Computed values

According to GGA-PBEsol, rhombohedral Hf₂Mn₃Fe in R3̄m, #166 (+2% uniaxial strain along [0001]) has a magnetic moment of 0.5 μB per atom.
At the HISS level, orthorhombic ordered In₀.₂₅Al₀.₇₅As in Amm2, #38 shows a calculated band gap of 2.1 eV.
According to rVV10, triclinic Al₄SeS₃H₄ in P1, #1 (remark: doubtful: the cell and its end members may not have kept one structure) has an energy of mixing from AlSeH and AlSH in the P1 structure of 3.700 meV/atom.
At the HSE level, 27R-silicon carbide (-1.5% uniaxial strain along [1-100]) shows a mean transverse strain of 0.227 %.
According to optPBE-vdW, SrAgO2 in P4/mmm has a lowest optical phonon at the zone centre (negative if imaginary) of 88.37 cm⁻¹.
According to r²SCAN, orthorhombic Hf₂VCN₂ in Imm2, #44 (remark: not the ground state; doubtful) has a density of states within about 0.2 eV of the Fermi level of 0.486 states/eV per atom, a Drude plasma energy (mean over directions) of 4.589 eV and a resistivity times mean free path, ρλ (mean over directions) of 10.62 10⁻¹⁶ Ω m².
According to GGA-PBEsol, MgScIrPt in P4mm (remark: doubtful) has a mean Fermi velocity of 4.103 10⁵ m/s.
According to HSEsol, omega-phase niobium has a lowest optical phonon at the zone centre (negative if imaginary) of -172.2 cm⁻¹.
At the vdW-DF3-opt2 level, tetragonal Mg₄IrCu in I422, #97 (at 7.5 GPa) shows a volume of 16 Å³ per atom.
According to evGW@r2SCAN, rhombohedral ScCd₃AlO₆ in R3m, #160 (at 12 GPa) has a calculated smallest direct gap of 2.458 eV.
According to r²SCAN, aluminum antimonide (+1.5% biaxial strain in the (110) plane, other dimensions held) has a mean distance to the nearest neighbour of 2.696 Å, a shortest distance from Sb to its first shell of neighbours of 2.696 Å and a longest distance from Sb to its first shell of neighbours of 2.708 Å.
At the HISS level, MoP in P-6m2 shows a density of states within about 0.2 eV of the Fermi level of 0.270 states/eV per atom and a mean Fermi velocity of 8.314 10⁵ m/s.